- CuZr2 (I4/mmm), (110) surface, 6.8 Å film: PBEsol DOS near E$_F$ (about ±0.2 eV) 1.360 states/eV per atom
- α-cristobalite GeO2 (P41212), (001) surface, 11.0 Å film: PBE mean nearest-neighbour distance 1.755 Å, separation of the film's two opposite outermost atomic planes 10.57 Å, min. internuclear distance 1.661 Å
- AlIn2B3N6 (P31m): PBEsol (remark: doubtful: the cell and its end members may not have kept one structure) mixing energy relative to AlBN$_2$ and InBN$_2$ in the P3m1 structure 13.95 meV/atom
- BaSrCd2As4O14 (P1): MACE-MPA-0 (machine-learned potential) cell volume per atom 15.0 A^3/atom
- B2 ScAl, (110) slab, 7.1 Å thick: r²SCAN (remark: doubtful: it includes the strain energy of another functional's geometry) surface energy γ 1.45 J/m^2
- Ta$_2$NbTe$_6$ (C2/m): PBEsol E$_f$ -0.42 eV atom⁻¹
- Sn4S5Se2Te (Cm): PBE length of lattice vector a 13.10 Å, length of lattice vector b 7.677 Å, unit cell dimension c 7.645 Å
- Ba$_3$Sr (Fm$\bar{3}$m): WC (remark: doubtful: it includes the strain energy of another functional's geometry) mixing energy relative to Sr and Ba in the Im$\bar{3}$m structure 3.671 meV/atom